{"compound": "AuAg3", "space_group": "I4/mmm", "system": "neutral Ag vacancy (site 1 of 2), 32-atom cell, Au-rich", "method": "mBEEF", "remark": "doubtful: it includes the strain energy of another functional's geometry", "energy of formation [eV]": 0.6}
{"compound": "Al4MgO7", "space_group": "C2/c, no. 15", "system": "neutral Al monovacancy (site 1 of 2), 48-atom supercell, elemental reference states", "method": "r2SCAN+D3(BJ)-ATM", "remark": "doubtful: it includes the strain energy of another functional's geometry", "energy of formation [eV]": 13.1}
{"compound": "PtSn4S9Se", "space_group": "P3m1, no. 156", "system": "neutral antisite Sn on the S sublattice (site 5 of 9), 45-atom supercell, elemental reference states", "method": "r2SCAN+D3(BJ)", "energy of formation [eV]": 2.4}
{"compound": "InAg12Au3", "space_group": "P4/mmm, no. 123", "system": "neutral Ag monovacancy (site 1 of 5), 32-atom supercell, elemental reference states", "method": "r²SCAN", "energy of formation [eV]": 0.7}
{"compound": "BiTlLi2Cl6", "space_group": "R-3, no. 148", "system": "neutral interstitial Tl, 30-atom supercell, elemental reference states", "method": "SOGGA", "remark": "doubtful: it includes the strain energy of another functional's geometry", "energy of formation [eV]": 1.0}
{"compound": "SnGe4SiN8", "space_group": "F-43m", "system": "neutral N vacancy (next to 3 Ge and 1 Si), 28-atom cell, from the pure elements", "method": "WC", "remark": "doubtful: it includes the strain energy of another functional's geometry", "energy of formation [eV]": 3.6}
{"compound": "BiK3As6Se12", "space_group": "P-3, no. 147", "system": "neutral H at an interstitial site, 44-atom supercell, elemental reference states", "method": "HSE06", "remark": "doubtful: it includes the strain energy of another functional's geometry", "energy of formation [eV]": 1.6}
{"compound": "beta-platinum dioxide", "space_group": "Pnnm, no. 58", "system": "neutral O monovacancy, 24-atom host supercell, O-rich regime", "method": "MACE-MPA-0+D3(BJ) (machine-learned potential)", "energy of formation [eV]": 2.6}